Compound	System	Theory	Remark	Log10 of the uptake rate on W(110) over that on SiO2 (150 °C)
clean W(110) surface versus an a-SiO2 surface with 4.1 OH groups per nm²	initial uptake of HfCl4 after the inhibitor benzaldehyde (100 Pa; a full layer wherever it stays), 10 Pa precursor partial pressure	transition-state theory on r2SCAN+rVV10 (no better than guessing on published processes)	this method missed its lab check on sticking probabilities; first steps on ideal surfaces, not a film's selectivity; one patch of a glass that a learned potential made; the slab has a lower form; this approach missed its lab check on selectivity; uptake on W(110) is rough	0.0